Calculated properties

We ran DFT-HSE06 on rhombohedral Hg2STe in R3m and found that its theoretical bandgap energy is 0.0 eV.
We ran DFT-r2SCAN on orthorhombic IrCo3 in Imm2 (ε_biax = -0.8% in the (001) plane) and found that its theoretical bandgap energy is 0.0 eV.
When tetragonal AgNaIn2Se4 in I-42m is calculated with evGW@r2SCAN, the theoretical bandgap energy is 1.6 eV.
We ran HSE06+D3(BJ) on orthorhombic Zr2WVS8 in Pmm2 and found that its theoretical bandgap energy is 0.0 eV.
We ran r2SCAN0 on orthorhombic K2MnS2 in Ibam (uniaxially strained by +1.5% along [100]) and found that its theoretical bandgap energy is 3.9 eV.
We ran revM06 on triclinic HfS2I2 in P-1 (lattice fixed to that of HfSe2I2) and found that its theoretical bandgap energy is 4.0 eV.
We ran mTASK on hexagonal Zr5CdPb3 in P6_3/mcm (+1% equibiaxial strain in (0001), other strain components zero) and found that its theoretical bandgap energy is 0.0 eV.
When tetragonal NpNi2Ge2 in I4/mmm is calculated with HSE12s (remark: not the ground state), the theoretical bandgap energy is 0.0 eV.
We ran DFT (LDA) on TaNTe in P4/nmm (on the lattice of UNTe) (remark: doubtful: it relaxed to a cell whose proportions differ from the given one's by over 8%) and found that its theoretical bandgap energy is 0.0 eV.
We ran DFT (LDA) on tetragonal SrAu2Ga2 in P4/nmm (at a pressure of 1 GPa) and found that its theoretical bandgap energy is 0.0 eV.
When tetragonal IrCo4Al5 in P4/mmm is calculated with DFT-HSE06, the theoretical bandgap energy is 0.0 eV.
We ran DFT-r2SCAN on monoclinic VW3N5 in Cm and found that its theoretical bandgap energy is 0.0 eV.